Calculated properties

At the PBEsol level, CaTiAsI in Pmm2 shows a density of states within about 0.2 eV of the Fermi level of 0.501 states/eV per atom, a mean Fermi velocity of 1.557 10⁵ m/s, a spin polarisation near the Fermi level of 91.66 % and a largest spin moment on one atom of 1.206 μB. According to LDA, Ru2RhCo in P2/m has a density of states within about 0.2 eV of the Fermi level of 1.123 states/eV per atom and a mean Fermi velocity of 4.629 10⁵ m/s. According to rSCAN, LaRhGe3 (lanthanum rhodium germanide) in I4mm, No. 107 (with the lattice vectors of LaRhSi3) has a density of states within about 0.2 eV of the Fermi level of 0.292 states/eV per atom. At the revPBE level, rock-salt YSb in Fm-3m, No. 225 (with the lattice vectors of YBi) shows a density of states within about 0.2 eV of the Fermi level of 0.140 states/eV per atom. At the PW91 level, an atomically thin sheet of TiSnSe4 (titanium tin selenide) shows a density of states within about 0.2 eV of the Fermi level of 0.220 states/eV per atom. According to PBEsol, α-WP2 has a density of states within about 0.2 eV of the Fermi level of 0.272 states/eV per atom. According to r²SCAN+SOC, an atomically thin sheet of IrO2 (iridium oxide) (biaxial in-plane strain ε = +2%) has a density of states within about 0.2 eV of the Fermi level of 0.981 states/eV per atom and a mean in-plane stress, positive in tension of 3.958 N/m. At the WC level, RuCoSi4 in R-3m shows a density of states within about 0.2 eV of the Fermi level of 0.355 states/eV per atom. According to r2SCAN, MnCoNi6 intermetallic in R-3m, No. 166 has a density of states within about 0.2 eV of the Fermi level of 1.074 states/eV per atom, a spin polarisation near the Fermi level of -73.22 % and a largest spin moment on one atom of 3.475 μB. At the PBEsol level, Pb4P (lead phosphide) in I4/mmm, No. 139 shows a density of states within about 0.2 eV of the Fermi level of 0.449 states/eV per atom. According to LDA, B2 NiAl in Pm-3m has a density of states within about 0.2 eV of the Fermi level of 0.406 states/eV per atom and a mean Fermi velocity of 7.276 10⁵ m/s. According to PBEsol, CoPtNi2 intermetallic in Pmmm, No. 47 has a density of states within about 0.2 eV of the Fermi level of 1.226 states/eV per atom, a mean Fermi velocity of 2.597 10⁵ m/s, a spin polarisation near the Fermi level of -65.94 %, a largest spin moment on one atom of 1.794 μB, a Drude plasma energy (mean over directions) of 5.862 eV and a resistivity times mean free path, ρλ (mean over directions) of 6.492 10⁻¹⁶ Ω m². At the LDA (VWN) level, TaW3 intermetallic in Ama2, No. 40 shows a density of states within about 0.2 eV of the Fermi level of 0.645 states/eV per atom. According to LDA, TaWAs2Cl2 in P-6m2 has a density of states within about 0.2 eV of the Fermi level of 0.547 states/eV per atom. According to RPBE, VNb4C2N3 in P-6m2, No. 187 has a density of states within about 0.2 eV of the Fermi level of 0.506 states/eV per atom. According to r²SCAN+rVV10, Hf2RbPCl6 in P4/mmm, No. 123 has a density of states within about 0.2 eV of the Fermi level of 1.073 states/eV per atom.